Calculated properties

Task: estimate the MACE-MPA-0 (machine-learned potential) result for Li₄MgHg₃ (space group Im3̄m).
Answer: E_form -0.3 eV atom⁻¹

Q: What does vdW-DF give for a 2D form of AlScO₃ (space group P3m1) (1 layer) (remark: doubtful: it includes the strain energy of another functional's geometry)?
A: The E_form is -3.2 eV atom⁻¹.

Q: What does PET-MAD-S 1.6 (machine-learned potential) give for Zn₃SeTe₂ (space group P3m1)?
A: The E_form is -0.7 eV atom⁻¹.

Task: estimate the PET-OMAD-S (machine-learned potential) result for CuInAl (space group Amm2).
Answer: E_form 0.0 eV atom⁻¹

Task: estimate the r²SCAN+D3(BJ) result for Al₅GaAs₄Sb₂ (space group Cm) (remark: doubtful: it includes the strain energy of another functional's geometry).
Answer: E_form -0.4 eV atom⁻¹

Task: estimate the PBE+D3(BJ) result for Ga4AlSb2As3 (space group Cm) (remark: doubtful: it includes the strain energy of another functional's geometry).
Answer: E_form -0.2 eV atom⁻¹

Q: What does SevenNet-0+D3(BJ) (machine-learned potential) give for TaNbAs₂O₁₀ (space group Pmc2₁)?
A: The E_form is -2.0 eV atom⁻¹.

Task: estimate the r²SCAN+D3(BJ) result for TaNbO₅ (space group Pmn2₁) (remark: doubtful: it includes the strain energy of another functional's geometry).
Answer: E_form -3.0 eV atom⁻¹

Task: estimate the PBEsol result for glaserite K₃NaS₂O₈.
Answer: E_form -2.0 eV atom⁻¹

Task: estimate the MACE-MPA-0 (machine-learned potential) result for ScNbSi₂ (space group Pmc2₁).
Answer: E_form -0.7 eV atom⁻¹

Task: estimate the PBEsol result for Pt₄Ni₃PdSi₈ (space group Pm).
Answer: E_form -0.7 eV atom⁻¹

Task: estimate the PBEsol result for GeSi₂C₂Sn (space group P3m1).
Answer: E_form 0.4 eV atom⁻¹

Q: What does RPBE give for ScVAl2 (space group Pmmm) (remark: doubtful: it includes the strain energy of another functional's geometry)?
A: The E_form is -0.2 eV atom⁻¹.

Q: What does LAK give for ZB indium monophosphide (remark: doubtful: it includes the strain energy of another functional's geometry)?
A: The E_form is -0.5 eV atom⁻¹.
In the lab, InP (F-43m) shows a formation enthalpy of -22 kcal/mol (sphalerite, 298 K).

Task: estimate the PBEsol result for In₄SnGeSi₂O₁₄ (space group Cm).
Answer: E_form -2.0 eV atom⁻¹

Q: What does r²SCAN+D3(BJ)-ATM give for NbWS₂Se₂ (space group Cm) (remark: doubtful: it includes the strain energy of another functional's geometry)?
A: The E_form is -1.0 eV atom⁻¹.

Q: What does SevenNet-0 (machine-learned potential) give for NiSnSb₂ (space group R3m)?
A: The E_form is 0.1 eV atom⁻¹.

Task: estimate the PET-OMAD-S (machine-learned potential) result for MoWSi₄ (space group Cmmm).
Answer: E_form -0.5 eV atom⁻¹

Task: estimate the PBE result for Al₃InSb₃As (space group R3m).
Answer: E_form -0.2 eV atom⁻¹

Q: What does SevenNet-0 (machine-learned potential) give for a sheet of TaWSe4 (space group C2/m) (1 layer) (remark: doubtful: it includes the strain energy of another functional's geometry)?
A: The E_form is -0.7 eV atom⁻¹.

Task: estimate the PBE+D3(BJ) result for a 2D form of TaWS₄ (space group Cm) (1 layer).
Answer: E_form -1.0 eV atom⁻¹

Task: estimate the PBE result for CaZrSi₂ (space group Amm2).
Answer: E_form -0.6 eV atom⁻¹

Q: What does r2SCAN give for Ti2MnCo (space group P4/mmm) (remark: doubtful: it includes the strain energy of another functional's geometry)?
A: The E_form is -0.3 eV atom⁻¹.

Q: What does PBE give for Sr2HgBi2 (space group Ibam) (remark: doubtful: it includes the strain energy of another functional's geometry)?
A: The E_form is -0.7 eV atom⁻¹.

Task: estimate the PBE+D3(BJ) result for chalcopyrite CuGaSe2 (space group I-42d) (remark: doubtful: it includes the strain energy of another functional's geometry).
Answer: E_form -0.4 eV atom⁻¹
When it is measured, the formation enthalpy is -316.6 kJ/mol.

Q: What does LDA give for Au₂BrCl (space group I4̄m2)?
A: The E_form is -0.2 eV atom⁻¹.

Q: What does PET-MAD-S 1.6+D3(BJ) (machine-learned potential) give for ScAlB₂N₄ (space group Pm)?
A: The E_form is -1.2 eV atom⁻¹.

Q: What does WC give for tetragonal scheelite BiVO4 (space group I41/a) (remark: doubtful: it includes the strain energy of another functional's geometry)?
A: The E_form is -2.0 eV atom⁻¹.

Q: What does PET-OMAD-S (machine-learned potential) give for VNbS₄ (space group Cmmm)?
A: The E_form is -0.9 eV atom⁻¹.

Q: What does LDA give for MgPb₄SnS₆ (space group P2/m)?
A: The E_form is -0.8 eV atom⁻¹.

Task: estimate the PBE result for a 2D form of Sn₂GeSe₆.
Answer: E_form -0.3 eV atom⁻¹

Task: estimate the PBEsol result for Sn₂GeSi (space group Pmm2).
Answer: E_form 0.1 eV atom⁻¹